{"compound": "CH3 adlayer on the Rh(100) surface", "system": "1.16 nm² cell", "method": "rev-vdW-DF2", "average binding energy per adsorbate at 0.9 per nm², with negative meaning bound [eV]": -2.21, "average binding energy per adsorbate at 3.4 per nm², with negative meaning bound [eV]": -2.20, "average binding energy per adsorbate at 5.2 per nm², with negative meaning bound [eV]": -2.17, "average binding energy per adsorbate at 6.9 per nm², with negative meaning bound [eV]": -2.17, "average binding energy per adsorbate at 8.6 per nm², with negative meaning bound [eV]": -2.05, "average binding energy per adsorbate at 10.3 per nm², with negative meaning bound [eV]": -1.88}
{"compound": "amorphous oxide of Ga and Zn in the atomic ratio 1:2", "system": "O atom (bonded to 1 Ga and 2 Zn; to 2 Ga and 2 Zn without the defect; 2.06 Å from the defect) at an O vacancy holding one H (charge +1; as H on metal; the missing O was bonded to 1 Ga and 3 Zn; nearest metals Ga at 1.8 Å, Zn at 2.3 Å, Zn at 2.4 Å, Zn at 2.5 Å and Zn at 3.6 Å)", "method": "r²SCAN", "remark": "such values missed their lab check; a learned potential made the glass", "electric quadrupole coupling constant C_Q of the O-17 nucleus [MHz]": 5.30, "EFG asymmetry parameter η": 0.71}